First-principles data

Sn on Zn's site in zinc-blende ZnS [F-43m] (net spin 1 μB at charge +1 and 0 μB at charge 0) was studied in DD-r2SCAN, where its transition level above valence band (+1/0) equals 2.10 eV and its transition level below conduction band (+1/0) equals 1.84 eV.
Within HSE06, an oxygen divacancy in α-Al2O3 (spin-1/2 center with charge +1 and approximate inversion symmetry (Ci)) is found to have a net spin on all the Al atoms of 0.71 electrons and a net spin on all the O atoms of 0.29 electrons.
Within HSE06, HfRh3 [Pm-3m] (remark: not checked against measurements) is found to have a Fermi surface area summed over both spins of 37.9 Å⁻², a mean Fermi velocity of 7.02 ×10⁵ m/s and a density of states at the Fermi level of 0.576 states/(eV atom).
Within HSE06+rVV10 on r2SCAN+rVV10 geometries, one Na atom on free-standing monolayer 1H-MoS2 with Re in place of one Mo (remark: the same calculation in r2SCAN+rVV10 missed its lab check) is found to have a binding energy (at its deepest site, against the free atom, positive if bound) of 1.74 eV, an energy relative to the free atom (at the transition state for passing through) of 5.31 eV, an energy relative to an adatom on the pristine sheet (at its deepest site) of -0.28 eV and an energy relative to an adatom on the pristine sheet (at the transition state for passing through) of 6.78 eV.